Computed values

crystal	symmetry	functional	remark	result
Ba$_5$TiN$_4$F$_2$	No. 38	r2SCAN	-	dE_g/dP 26.4 meV/GPa; calculated dE_g/d ln V -1.60 eV; calculated slope of the minimum direct gap vs. ln(V/V$_0$) -1.71 eV; incompressibility K 60.5 GPa
RbTaI$_6$	No. 216	r2SCAN+rVV10	-	dE_g/dP -170 meV/GPa; calculated dE_g/d ln V 1.97 eV; calculated slope of the minimum direct gap vs. ln(V/V$_0$) 1.91 eV; incompressibility K 11.6 GPa
Pb3FeF9·H2O	P-1	r2SCAN+U	-	dE_g/dP -62.5 meV/GPa; calculated dE_g/d ln V 3.18 eV; calculated slope of the minimum direct gap vs. ln(V/V$_0$) 3.07 eV; logarithmic derivative of the magnetic moment with respect to volume 0.01; incompressibility K 50.8 GPa
Ba2O(SO4)	C2/m	r2SCAN	-	dE_g/dP 22.5 meV/GPa; calculated dE_g/d ln V -0.78 eV; calculated slope of the minimum direct gap vs. ln(V/V$_0$) -0.95 eV; incompressibility K 34.8 GPa
SrPtTeO$_6$	No. 149	r2SCAN	-	dE_g/dP 20.2 meV/GPa; calculated dE_g/d ln V -1.98 eV; calculated slope of the minimum direct gap vs. ln(V/V$_0$) -2.60 eV; incompressibility K 98.1 GPa
Cs4FeSbCl12	P4/mmm	r2SCAN+U+rVV10	-	dE_g/dP -55.0 meV/GPa; calculated dE_g/d ln V 0.80 eV; logarithmic derivative of the magnetic moment with respect to volume 0.02; incompressibility K 14.6 GPa
SrYAuTe$_3$	No. 11	r2SCAN+rVV10	-	dE_g/dP -45.4 meV/GPa; calculated dE_g/d ln V 1.76 eV; calculated slope of the minimum direct gap vs. ln(V/V$_0$) 1.13 eV; incompressibility K 38.7 GPa
TlVO(SO$_4$)$_2$	No. 19	r2SCAN	-	dE_g/dP -116 meV/GPa; calculated dE_g/d ln V 3.12 eV; calculated slope of the minimum direct gap vs. ln(V/V$_0$) 1.78 eV; incompressibility K 27.0 GPa
Dy$_2$Cu(SO$_4$)$_2$(TeO$_3$)$_2$	No. 2	r2SCAN	4f levels left out; 4f moments left out	dE_g/dP 35.5 meV/GPa; calculated dE_g/d ln V -2.10 eV; calculated slope of the minimum direct gap vs. ln(V/V$_0$) -2.11 eV; logarithmic derivative of the magnetic moment with respect to volume -0.08; incompressibility K 59.1 GPa
magnesium thioaluminate	No. 82	r2SCAN	-	dE_g/dP -33.3 meV/GPa; calculated dE_g/d ln V 1.48 eV; calculated slope of the minimum direct gap vs. ln(V/V$_0$) 2.65 eV; incompressibility K 44.4 GPa
NOClF$_4$	No. 108	r2SCAN+rVV10	-	dE_g/dP 87.1 meV/GPa; calculated dE_g/d ln V -2.04 eV; calculated slope of the minimum direct gap vs. ln(V/V$_0$) -2.04 eV; incompressibility K 23.5 GPa
C$_{16}$H$_{28}$Co$_2$N$_2$O$_{22}$P$_4$	No. 2	r2SCAN+rVV10	-	dE_g/dP 54.3 meV/GPa; calculated dE_g/d ln V -1.24 eV; calculated slope of the minimum direct gap vs. ln(V/V$_0$) -1.26 eV; logarithmic derivative of the magnetic moment with respect to volume -0.01; incompressibility K 22.9 GPa